Computed values

Within transition-state theory on r2SCAN-D4//PBE0-D3(BJ), the gas-phase reaction GaMe2(O2CH) → GaHMe2 + CO2 (remark: not checked against measurements) is found to have a log10 of the high-pressure rate constant in s⁻¹ (200 °C) of -1.3, a log10 of the high-pressure rate constant in s⁻¹ (300 °C) of 1.3 and a log10 of the high-pressure rate constant in s⁻¹ (400 °C) of 3.2.
the aqueous conversion of [TaF4(OH)(H2O)] (octahedral, singlet) to [TaF4(OH)(H2O)2] (capped octahedral, singlet) (balanced by liquid water) was studied in ωB97M-V/SMD//B3LYP-D4 with 12 explicit outer waters and a learned potential's vibrations (remark: not checked against measurements; unsure by about 10 kJ/mol), where its standard Gibbs energy change at 25 °C equals 23.0 kJ/mol.
the bond scission of adsorbed CH3C(O)CC(CH3)O that gives CH3C(O)CC(CH2)O* and H* on iridium (211) was studied in harmonic transition-state theory on rev-vdW-DF2 (remark: this method missed its lab check on barriers; the barrier may be too low, as DFT didn't follow the whole path), where its log10 of the forward rate constant in s⁻¹ (200 °C) equals 4.5, its log10 of the forward rate constant in s⁻¹ (300 °C) equals 5.8, its log10 of the forward rate constant in s⁻¹ (400 °C) equals 6.7 and its log10 of the backward rate constant in s⁻¹ (300 °C, per site at unit coverages) equals 4.0.
Within r2SCAN on HSE06 geometries, C replacing O next to an O monovacancy in monoclinic HZO (No. 7) (polar orthorhombic phase, Hf and Zr in alternate (001) planes, charge -1, spin 1/2, on the O site with 1 Hf and 2 Zr at a mean 2.11 Å and the O site with 2 Hf and 2 Zr at a mean 2.19 Å, about C1 symmetry, nucleus: Hf with 6 O at 2.09 to 2.29 Å and 1 C at 2.15 Å, 6.14 Å from the atom with the most spin) (remark: this charge is never the stable one) is found to have a net spin on the atom (in its Voronoi cell) of 0.020 electrons.
HCOOH on hydroxylated monoclinic ZrO2(-111) with 4.5 bridging OH per nm² (coverage 0.75 per nm², intact) was studied in RPBE-D3//r2SCAN+rVV10 (remark: not checked against measurements; at best metastable, as a reacted form is lower in r2SCAN+rVV10; a bond of the surface opens), where its adsorption energy (negative if bound) equals -0.52 eV.
Within rev-vdW-DF2, monatomic chlorine adsorbed on the (110) facet of NiAl terminated by both Al and Ni after uptake of 10.7 oxygen adatoms per square nanometer (0.94 nm² cell) (remark: this method missed its lab check on clean surfaces; the surface itself rearranges) is found to have an adsorption energy (negative if bound) of -3.27 eV and a change in adsorption energy from the clean surface (positive if weaker) of 0.05 eV.
Within DFT-PBEsol, the coincidence interface of Ru(0001) with N-terminated TiN(111) (matched at 16:13 surface cells, rotated by 13.9°, TiN strained by 0.3% and 0.3%) (remark: not checked against measurements; an idealized interface; its electronic or magnetic state is unsure) is found to have a work of cleaving inside the Ru, leaving its interfacial layer attached of 6.11 J/m².
the third transition state in the aqueous cleavage of the In-N bond of [In(OH)3-NH2]⁻ (a cluster model of InN in an alkali) by HF2⁻ (3 further explicit waters, etchant at 1 mol/L, a path on which the metal first binds the new group; at this point: In-N breaks) was studied in B3LYP-D4/C-PCM (remark: continuum solvation is poor at so high a charge), where its In-N distance (bond to the leaving group) equals 2.838 Å and its magnitude of the imaginary frequency equals 116 cm-1.
I-adsorbed Cu(111) (θ = 4.6 I/nm², initially adsorbate-free surface) (0.66 nm² cell) was studied in r2SCAN+rVV10 (remark: this method missed its lab check on level shifts), where its work function equals 4.70 eV and its change in work function from the unmodified surface equals -0.25 eV.
Within r2SCAN-D4//ωB97X-D3(BJ), the gas-phase ion-pair formation e⁻ + SeCl(OMe) → Se(OMe)⁺ + Cl⁻ + e⁻ (remark: not checked against measurements) is found to have a thermochemical threshold energy at 0 K of 7.77 eV.
Within ωB97M-V//ωB97X-D3(BJ), the breakup of the free negative ion TiCl(OH)2⁻ into Ti(OH)2 and Cl⁻ fragments (remark: not checked against measurements; a ground state's spin is unsure) is found to have a dissociation energy at 0 K of 1.93 eV.
Interstitial Ta in cubic BAs (F-43m) was studied in r2SCAN with HSE06 band edges (remark: a lower state may be missing; a charge may not be stable), where its highest stable charge equals 2 e.
Within LAK on r2SCAN geometries, a Zn atom (bonded to 5 O; to 4 O without the defect; 3.21 Å from the defect) at interstitial H (charge -1; as a hydroxyl; nearest metals Ga at 2.3 Å, Ga at 2.5 Å, Ga at 2.6 Å, Zn at 3.1 Å and Zn at 3.1 Å) in amorphous Ga-Zn oxide (Ga:Zn = 1:2) (remark: such values missed their lab check; a learned potential made the glass; metals trap two of the electrons, and in HSE06 such forms are almost never as stable as charge +1; the sign means little, as η is near 1) is found to have a quadrupole coupling C_Q of ⁶⁷Zn of -14.1 MHz.
wurtzite Al0.67Sc0.33N with Zn on 8.33% of the cation sites and O on 8.33% of the anion sites (stress-free, one quasi-random Al28Sc16Zn4N44O4 cell) was studied in r2SCAN+rVV10 (remark: the same calculation in HSE06 missed its lab check), where its calculated band gap (counting any defect levels) equals 3.2 eV.
Within ωB97M-V//ωB97X-D3(BJ), gaseous NiH (name: nickel monohydride) (remark: not checked against measurements; a ground state's spin is unsure) is found to have an adiabatic electron affinity of 0.34 eV and an anion vertical detachment energy of 0.41 eV.
Within r2SCAN+rVV10, N/RuAl(110) with 8.0 N atoms nm⁻² adsorbed on the originally clean surface (1.00 nm² cell) (remark: from a provisional projection; r2SCAN+rVV10's magnetism here may be an artefact; this coverage is unstable against its neighbours, or a lower structure was missed) is found to have a mean ICOHP of the intact back bonds to Al before the modification (surface Ru bonded to 2 N of the added atoms) of -1.94 eV and a mean ICOHP of the intact back bonds to Al after the modification (surface Ru bonded to 2 N of the added atoms) of -1.36 eV.
H at an interstitial site next to an O interstitial in alpha-alumina (charge -1, C1 symmetry, atom: the defect's O, with 4 Al and 3 O as neighbours) was studied in DFT (r2SCAN), where its single-atom (Einstein) wavenumber (stiffest axis, with all other atoms held) equals 816 cm-1, its single-atom (Einstein) wavenumber (middle axis, with all other atoms held) equals 606 cm-1 and its single-atom (Einstein) wavenumber (softest axis, with all other atoms held) equals 551 cm-1.
A Zn atom (bonded to 5 O at 2.00 to 2.17 Å) in amorphous In-Ga-Zn oxide (In:Ga:Zn = 3:1:2) (defect-free, quenched sample 3) was studied in HSE06 on r2SCAN geometries (remark: such values missed their lab check; a learned potential made the glass; the sign means little, as η is near 1), where its quadrupole coupling C_Q of ⁶⁷Zn equals -17.1 MHz.
Tetrakis(ethylmethylamido)hafnium adsorbed on a full inhibitor layer of acetylacetone (enol) (bound by Hacac → C5H7O2* + ½ H2; 2.5 per nm²), less one molecule per cell, on Ru(0001) (clean surface) (1.57 nm² cell, gas at 10 Pa) was studied in transition-state theory on r2SCAN+rVV10 (remark: not checked against measurements; with estimated vibrations), where its log10 of the equilibrium fractional coverage by the intact molecule, ignoring reactions (250 °C) equals -4.1.
CdZrO3 in its perovskite form (stress-free, space group R3c, pseudocubic axes a ≤ b ≤ c, single domain at 0 K and fixed strain) was studied in DFT-PBEsol (remark: not checked against measurements), where its static permittivity along a equals 28.6, its static permittivity along b equals 28.6 and its static permittivity along c equals 28.6.
Within LAK on r2SCAN geometries, an O atom (bonded to 2 In and 2 Zn; 3.28 Å from the defect) at interstitial H (charge -1; as H on metal; nearest metals In at 1.9 Å, In at 2.3 Å, Ga at 3.2 Å, In at 3.2 Å and In at 3.3 Å) in low-density non-crystalline InGaZnO4 (mass density 5.53 g/cm³) (remark: such values missed their lab check; a learned potential made the glass; usually not the lowest form at this charge; the sign means little, as η is near 1) is found to have a quadrupole coupling C_Q of ¹⁷O of -1.66 MHz.
Cleavage along the (111) plane of tetragonal molybdenum disilicide (No. 139) (C11b structure, cut between atomic planes 0.37 Å apart, with Si outermost on both sides) was studied in r2SCAN+rVV10 on r2SCAN geometries (remark: not checked against measurements), where its relaxed work of separation (both faces together, in the 1×1 cell) equals 5.54 J/m², its rigid work of separation (both faces together, unrelaxed) equals 5.90 J/m² and its peak traction (in rigid separation, estimated at r2SCAN's peak opening) equals 39.5 GPa.
Within rev-vdW-DF2, the bond scission of adsorbed Ta(CH3)3Cl2 that gives Ta(CH3)2Cl2* and CH3* on the Si-terminated (10-12) surface of TaSi2 (remark: this method missed its lab check) is found to have an activation barrier from the adsorbed reactant of 0.30 eV and an energy of the transition state relative to the gas-phase reactant of -0.95 eV.
Within rev-vdW-DF2, a vacancy of Sb beside a vacancy of Sb in free-standing monolayer antimonene (buckled honeycomb) (remark: depends on the cell's size; not checked against measurements) is found to have a formation energy when neutral (from solid Sb) of 1.47 eV and a formation energy when neutral (with Sb from the monolayer itself) of 1.87 eV.